First-principles data

crystal  system  theory  remark  result
film of largely disordered AlCu on Al2O3, interfacial oxygen 2 nm⁻²  -  r2SCAN with HSE06 band edges  a learned potential made the glass; doubtful  Schottky barrier to the valence band 4.645 eV
tetragonal MoO2(100) deposited on rhombohedral CaGa2As2(10-14)  -  r2SCAN+rVV10  this method failed a lab check: work of separation  ideal work of separation 1.08 J/m^2
Fm-3m ErSb(100) on P4mm PbTiO3(210)  -  r2SCAN+rVV10 with HSE06 band edges  this method failed a lab check: a barrier's change between two metals on one substrate; 4f levels left out  Schottky barrier to the conduction band 0.26 eV; Schottky barrier to the valence band 2.60 eV
L21 Co2MnAl(110) deposited on tetragonal ZnSnP2(110)  -  r2SCAN+rVV10  this method failed a lab check: work of separation  ideal work of separation 2.82 J/m^2
tetragonal InGaSb2(100) [zincblende (110)] deposited on fluorite CaF2(110)  -  r2SCAN+rVV10  -  ideal work of separation 0.28 J/m^2; minimum distance across the interface d_min 2.18 angstrom; interface dipole Δ 1.80 eV
S_Si substitutional impurity at the NiSi2(111)∥Si(111) interface, type-B orientation  2D concentration of 1.95×10¹⁴ atoms per cm²  DFT (r2SCAN)  a lone dopant may differ; an idealized interface; this method failed its lab check  E_rel (Si site, NiSi2 interior, main interface site = 0) 1.16 eV
cubic InAs(100)/cubic CuI(100) interface, coincidence cell 2  -  r2SCAN+rVV10 with dielectric-dependent hybrid r2SCAN band edges  not checked against measurements  band offset VBM(InAs) − VBM(CuI) -0.06 eV; band offset CBM(InAs) − CBM(CuI) -2.71 eV
P-6m2 TaN(10-10) on Pnma YF3(010)  -  r2SCAN+rVV10  -  minimum distance across the interface d_min 2.61 angstrom; interface dipole Δ 0.18 eV
Ba on CdSe(000-1)  -  r2SCAN with HSE06 band edges  this method failed a lab check: a barrier's change between two contacts on one III–V crystal; this method failed a lab check: a barrier's change between two nitrides or other such compounds on Si or Ge  Schottky barrier to the conduction band -0.78 eV; Schottky barrier to the valence band 2.19 eV
P63/mmc Hf(0001) on R-3c LaAlO3(0001)  -  r2SCAN+rVV10  this method failed a lab check: work of separation  ideal work of separation 2.23 J/m^2
NiAl on Si(110)  -  r2SCAN with HSE06 band edges  this method failed its lab check  Schottky barrier to the conduction band 0.51 eV; Schottky barrier to the valence band 0.61 eV
crystalline Ti3AlC4 on amorphous Al2O3 with 2 O/nm² between them  -  DFT (r2SCAN)  a learned potential made the glass; this method failed its lab check  effective workfunction Φ_eff 3.358 eV
amorphous Si0.6Hf0.4O2 on 4H-SiC  -  r2SCAN with hybrid band edges  a learned potential made the glass; this method failed a lab check: barrier for electrons  band offset CBM(Si0.6Hf0.4O2) − CBM(4H-SiC) 2.054 eV
cubic MgPd(100) deposited on trigonal SrMg2Bi2(10-11)  -  r2SCAN+rVV10  -  minimum distance across the interface d_min 2.48 angstrom; interface dipole Δ 1.28 eV
film of Mo3Ta on ZrO2  -  r2SCAN with HSE06 band edges  a learned potential made the glass; doubtful  Schottky barrier to the valence band 3.897 eV
YF3(111)–Ni(111) interface  -  r2SCAN+rVV10  -  interface spacing 1.93 angstrom
P42/mnm MgF2(100) on P42/mnm MgTa2O6(100)  -  r2SCAN+rVV10  -  ideal work of separation 2.23 J/m^2; minimum distance across the interface d_min 1.99 angstrom; interface dipole Δ 0.15 eV
YB12 on 4H-SiC(0001)  -  r2SCAN with HSE06 band edges  this method failed its lab check  Schottky barrier to the conduction band 2.48 eV; Schottky barrier to the valence band 0.66 eV
tetragonal W2B(101) deposited on cubic PdCu3(100)  -  r2SCAN+rVV10  -  ideal work of separation 4.16 J/m^2; minimum distance across the interface d_min 2.14 angstrom; contact potential difference V_CPD -0.50 eV
tetragonal Sr3Ti2O7(001) deposited on tetragonal InGaSb2(001) [zincblende (100)]  -  r2SCAN+rVV10  -  ideal work of separation 0.74 J/m^2; minimum distance across the interface d_min 1.90 angstrom; interface dipole Δ -2.76 eV
hexagonal Cr2AlC(10-10) deposited on cubic PbS(100)  -  r2SCAN+rVV10  this method failed a lab check: work of separation  ideal work of separation 0.92 J/m^2
BaSi on α-Ga2O3(0001)  -  DFT (r2SCAN)  -  interface energy E_int -4.76 J/m^2
perovskite LaRhO3(100)/orthorhombic Sb2S3(100) interface  -  r2SCAN+rVV10 with HSE06 band edges  -  band offset VBM(LaRhO3) − VBM(Sb2S3) -0.60 eV; band offset CBM(LaRhO3) − CBM(Sb2S3) -0.24 eV
amorphous Si0.9B0.1O1.19N0.51 on 4H-SiC  -  DFT (r2SCAN)  a learned potential made the glass  dielectric film density 2.355 g/cc; ε_inf (insulator) 2.542